Computed values

1. ruthenium (0001) bearing a complete H adlayer in the fcc positions, reacted CF (turned into CHF (with H from the slab, on Ru)), adsorption density 0.99 nm⁻²: r²SCAN on r²SCAN+rVV10 geometries (remark: other products may be lower) work function of the adsorbate-covered surface 5.02 eV
2. bare NiAl (110) substrate, intact adsorbed SiMe3(OMe), adsorption density 1.08 nm⁻²: r²SCAN on r²SCAN+rVV10 geometries work function of the adsorbate-covered surface 3.47 eV
3. bare Rh(111) slab, intact adsorbed HCl, adsorption density 1.01 nm⁻²: r²SCAN on r²SCAN+rVV10 geometries (remark: at best metastable, as a reacted form is lower) work function of the adsorbate-covered surface 4.70 eV
4. bare RuAl(110), intact adsorbed Ti(NMe2)4, coverage 1.00 per nm²: r²SCAN on r²SCAN+rVV10 geometries work function of the adsorbate-covered surface 3.39 eV